Calculated properties

Calculations on Sr2NaLaIr (space group P4/mmm) with r2SCAN yield a theoretical density of 4.342 g/cm³, a mean NN distance of 3.126 Å, a length of lattice vector a of 6.097 Å, a lattice parameter c of 5.446 Å and a ⟨d⟩ from the Na site to its 12 NNs of 4.162 Å. Calculations on triclinic GaAlZn2Ag2Te6 (space group P1) with HSE06 yield a theoretical density of 5.523 g/cm³, a mean NN distance of 2.646 Å, a length of lattice vector a of 7.624 Å, a lattice parameter b of 7.626 Å, a lattice parameter c of 7.685 Å and a mean Ga–neighbor distance (4 nearest neighbors) of 2.655 Å. Calculations on orthorhombic TaAu3Se2Te2 (space group Cmm2) with r2SCAN yield a theoretical density of 8.344 g/cm³, a mean NN distance of 2.581 Å, a length of lattice vector a of 8.554 Å, a lattice parameter b of 8.937 Å, a lattice parameter c of 6.170 Å and a ⟨d⟩ from the Au site to its 6 NNs of 2.804 Å. With r2SCAN, we obtain for rhombohedral MgCd3S2Te2 (space group R3m) a theoretical density of 4.783 g/cm³, a mean NN distance of 2.610 Å, a length of lattice vector a of 4.375 Å, a lattice parameter c of 42.78 Å and a mean radius of the first coordination shell around the magnesium site of 2.437 Å. Calculations on MgInP (space group P3m1) with r2SCAN yield a theoretical density of 4.182 g/cm³, a mean NN distance of 2.620 Å, a length of lattice vector a of 3.889 Å, a lattice parameter c of 5.155 Å and a ⟨d⟩ from the Mg site to its 3 NNs of 2.584 Å. With r2SCAN, we obtain for orthorhombic Ta2PtPd intermetallic (space group Amm2) a theoretical density of 16.75 g/cm³, a mean NN distance of 2.764 Å, a length of lattice vector a of 4.486 Å, a lattice parameter b of 2.790 Å, a lattice parameter c of 10.51 Å and a ⟨d⟩ from the Ta site to its 7 NNs of 2.778 Å. Calculations on RuNi (space group P3m1) with r2SCAN yield a theoretical density of 10.85 g/cm³, a mean NN distance of 2.538 Å, a length of lattice vector a of 2.612 Å, a lattice parameter c of 12.41 Å and a ⟨d⟩ from the Ni site to its 12 NNs of 2.575 Å. With r²SCAN+rVV10, we obtain for trigonal WVSe2Te2 (space group P3m1) a theoretical density of 7.747 g/cm³, a mean NN distance of 2.581 Å, a length of lattice vector a of 3.443 Å, a lattice parameter c of 13.53 Å and a ⟨d⟩ from the V site to its 6 NNs of 2.592 Å. Calculations on orthorhombic BaCa4Bi2O2 (barium calcium bismuth oxide) (space group Pmm2) with HSE06 yield a theoretical density of 5.218 g/cm³, a mean NN distance of 2.606 Å, a length of lattice vector a of 4.859 Å, a lattice parameter b of 5.023 Å, a lattice parameter c of 9.748 Å and a mean Ba–neighbor distance (2 nearest neighbors) of 2.564 Å. With PBEsol, we obtain for tetragonal Ta2RhRu intermetallic (space group P4/mmm) a theoretical density of 15.14 g/cm³, a mean NN distance of 2.733 Å, a length of lattice vector a of 2.930 Å, a lattice parameter c of 7.231 Å and a ⟨d⟩ from the Ru site to its 12 NNs of 2.787 Å. Calculations on trigonal CdHgSe2 (cadmium mercury selenide) (space group P3m1) (superlattice with a 2 + 2 repeat) with r2SCAN yield a theoretical density of 6.690 g/cm³, a mean NN distance of 2.665 Å, a length of lattice vector a of 4.357 Å, a lattice parameter c of 14.22 Å, a mean Cd–neighbor distance (4 nearest neighbors) of 2.660 Å and a mean Hg–neighbor distance (4 nearest neighbors) of 2.675 Å. With PBEsol, we obtain for LuMo5 (space group P4/mmm) a theoretical density of 10.95 g/cm³, a mean NN distance of 2.728 Å, a length of lattice vector a of 3.155 Å, a lattice parameter c of 9.973 Å and a ⟨d⟩ from the Lu site to its 12 NNs of 3.023 Å. With r2SCAN, we obtain for hcp Al (space group P6_3/mmc) a theoretical density of 2.795 g/cm³, a mean NN distance of 2.825 Å, a length of lattice vector a of 2.825 Å, a lattice parameter c of 4.639 Å and a smallest separation between any aluminum atom and another atom of 2.825 Å. In experiments on Al (Fm-3m), the density is 2.7 g/cm³ (cast). With PBEsol, we obtain for orthorhombic InSe (indium selenide) (space group Pnnm) a theoretical density of 6.306 g/cm³, a mean NN distance of 2.646 Å, a length of lattice vector a of 4.461 Å, a lattice parameter b of 11.08 Å, a lattice parameter c of 4.129 Å and a ⟨d⟩ from the Se site to its 3 NNs of 2.692 Å. When InSe (rhombohedral, R3m) is measured, the density is 5.53 g/cm³. Calculations on rhombohedral CdAsSe3 (space group R-3) with r²SCAN+D3(BJ) yield a theoretical density of 5.472 g/cm³, a mean NN distance of 2.412 Å, a length of lattice vector a of 6.610 Å, a lattice parameter c of 20.41 Å and a ⟨d⟩ from the As site to its 4 NNs of 2.347 Å. Calculations on TaNbV3Al (space group R3m) with r2SCAN yield a theoretical density of 8.295 g/cm³, a mean NN distance of 2.618 Å, a mean Nb–neighbor distance (16 nearest neighbors) of 2.995 Å and a mean Ta–neighbor distance (16 nearest neighbors) of 2.994 Å. With r2SCAN, we obtain for orthorhombic CsRb3Co2O4 (cesium rubidium cobalt oxide) (space group Amm2) a theoretical density of 3.944 g/cm³, a mean NN distance of 2.198 Å, a length of lattice vector a of 5.961 Å, a lattice parameter b of 5.973 Å, a lattice parameter c of 13.51 Å and a ⟨d⟩ from the Co site to its 2 NNs of 1.712 Å. Calculations on tetragonal InLaCuGa2 intermetallic (space group I-4m2) with r2SCAN yield a theoretical density of 7.351 g/cm³, a mean NN distance of 2.709 Å, a length of lattice vector a of 4.321 Å, a lattice parameter c of 11.05 Å and a ⟨d⟩ from the In site to its 4 NNs of 2.643 Å. With r2SCAN, we obtain for monoclinic Rb4H4TeSSe2 (space group Cm) a theoretical density of 3.036 g/cm³, a mean NN distance of 2.048 Å, a length of lattice vector a of 9.374 Å, a lattice parameter b of 11.00 Å, a lattice parameter c of 7.780 Å and a β angle of the conventional unit cell of 115.2 °. With r2SCAN, we obtain for VCo (space group Cmmm) a theoretical density of 7.995 g/cm³, a mean NN distance of 2.503 Å and a mean Co–neighbor distance (12 nearest neighbors) of 2.529 Å. With PBEsol, we obtain for InP (space group I4/m) a theoretical density of 5.708 g/cm³, a mean NN distance of 2.568 Å, a length of lattice vector a of 10.21 Å, a lattice parameter c of 3.255 Å and a ⟨d⟩ from the P site to its 8 NNs of 2.858 Å. Experiment gives InP (F-43m) a density of 4.757 g/cm³. With PBEsol, we obtain for ErTlSe2 (space group R-3m) a theoretical density of 8.040 g/cm³, a mean NN distance of 2.934 Å, a length of lattice vector a of 4.129 Å, a lattice parameter c of 22.23 Å and a ⟨d⟩ from the Er site to its 6 NNs of 2.839 Å. In the lab, it shows a = 4.17, c = 23.2 Å (α-NaFeO2 type). In the lab, ErTlSe2 (monoclinic) shows a density of 7.56 g/cm³ (X-ray). With PBEsol, we obtain for orthorhombic TaCs3Se2Po2 (space group Fmm2) a theoretical density of 5.370 g/cm³, a mean NN distance of 2.896 Å, a lattice parameter c of 9.160 Å and a mean radius of the first coordination shell around the cesium site of 3.729 Å. With r2SCAN, we obtain for Ca8SeSTe6 (space group Pmm2) a theoretical density of 3.334 g/cm³, a mean NN distance of 2.944 Å, a length of lattice vector a of 6.216 Å, a lattice parameter b of 10.49 Å, a lattice parameter c of 9.145 Å and a mean Ca–neighbor distance (4 nearest neighbors) of 3.054 Å. With r2SCAN, we obtain for rhombohedral Mg3HgS3Se (space group R3m) a theoretical density of 3.823 g/cm³, a mean NN distance of 2.473 Å, a length of lattice vector a of 4.107 Å, a lattice parameter c of 40.03 Å and a ⟨d⟩ from the Mg site to its 4 NNs of 2.490 Å. Calculations on orthorhombic Ru7Cu intermetallic (space group Cmm2) with r2SCAN yield a theoretical density of 12.01 g/cm³, a mean NN distance of 2.615 Å, a length of lattice vector a of 5.359 Å, a lattice parameter b of 8.546 Å, a lattice parameter c of 4.657 Å and a ⟨d⟩ from the Cu site to its 12 NNs of 2.665 Å. With r2SCAN, we obtain for RuIn2 (space group Fddd) a theoretical density of 9.971 g/cm³, a mean NN distance of 2.792 Å, a length of lattice vector a of 5.221 Å, a lattice parameter b of 8.868 Å, a lattice parameter c of 9.516 Å and a ⟨d⟩ from the In site to its 10 NNs of 2.922 Å. Calculations on tetragonal SrMg6InGa intermetallic (space group P4mm) with r2SCAN yield a theoretical density of 3.132 g/cm³, a mean NN distance of 2.963 Å, a length of lattice vector a of 4.612 Å, a lattice parameter c of 10.42 Å, a mean Ga–neighbor distance (5 nearest neighbors) of 2.749 Å and a mean In–neighbor distance (5 nearest neighbors) of 2.881 Å. With r2SCAN, we obtain for tetragonal Be2CdZn2Te5 (beryllium cadmium zinc telluride) (space group I-4m2) a theoretical density of 5.460 g/cm³, a mean NN distance of 2.580 Å, a length of lattice vector a of 4.232 Å, a lattice parameter c of 30.54 Å and a ⟨d⟩ from the Be site to its 4 NNs of 2.505 Å. With r2SCAN, we obtain for rhombohedral PbSn4S5 (lead tin sulfide) (space group R-3m) a theoretical density of 5.609 g/cm³, a mean NN distance of 2.913 Å, a length of lattice vector a of 4.132 Å, a lattice parameter c of 50.61 Å and a ⟨d⟩ from the S site to its 6 NNs of 2.922 Å. As measured, PbSn4S5 (montesite) has a density of 5.66 g/cm³ (natural, massive; species status uncertain). Calculations on tetragonal SnHgCuAuS4 (space group I-4) with r2SCAN yield a theoretical density of 6.467 g/cm³, a mean NN distance of 2.372 Å, a length of lattice vector a of 5.728 Å, a lattice parameter c of 11.08 Å and a ⟨d⟩ from the Au site to its 4 NNs of 2.512 Å. With PBEsol, we obtain for monoclinic La4NiPt3Zn2 intermetallic (space group Cm) a theoretical density of 10.28 g/cm³, a mean NN distance of 2.750 Å, a length of lattice vector a of 7.181 Å, a lattice parameter b of 8.563 Å, a lattice parameter c of 7.162 Å and a β angle of the conventional unit cell of 102.7 °.